Computed values

ordered GaAs0.5Sb0.5 in R3m, no. 160, +1.5% uniaxial strain along [0001] by r2SCAN+rVV10 → calculated band gap E_g 0.0 eV [experiment: unstrained GaAs0.5Sb0.5 (alloy, F-43m): band gap = 0.81 eV]
Pb3AsPO8 in R3m, no. 160, at 8 GPa by PBE0@PBE → calculated band gap E_g 5.2 eV